Q: What does LDA give for GaNb3 [#221] (remark: doubtful: it includes the strain energy of another functional's geometry)?
A: The formation energy is -0.15 eV per atom.

Task: estimate the HSE06+D3(BJ)-ATM result for HfSiN2O [#9].
Answer: calculated smallest direct gap 5.015 eV

Q: What does r2SCAN give for TiHf2NbC4 [C2/m] (-0.8% biaxial strain in the (100) plane)?
A: The density of states within about 0.2 eV of the Fermi level is 0.206 states/eV per atom, the energy relative to the unstrained cell is 2.765 meV/atom and the mean in-plane stress, positive in tension is -4.872 GPa.

Task: estimate the LDA result for Ni2ZrHfSi4 [#6] (remark: doubtful: it includes the strain energy of another functional's geometry).
Answer: formation energy -0.71 eV per atom